amorphous InGaZnO4 with a low mass density of 5.24 g cm⁻³, Zn atom (bonded to 4 O; 3.35 Å from the defect) at an O vacancy holding one H (charge +1; as H on metal; the missing O was bonded to 1 In, 1 Ga and 1 Zn; nearest metals Ga at 1.5 Å, Zn at 2.4 Å, In at 3.3 Å, Zn at 3.4 Å and Zn at 3.4 Å) by HSE06 on r2SCAN geometries (remark: such values missed their lab check; a learned potential made the glass) → quadrupole coupling C_Q of ⁶⁷Zn -22.2 MHz